First-principles data

Calculations on Pt4TeS3 (#121) with DFT (LDA) (remark: doubtful: the cell and its end members may not have kept one structure) yield an energy of mixing from PtS and PtTe in the P42/mmc structure of 99.55 meV/atom.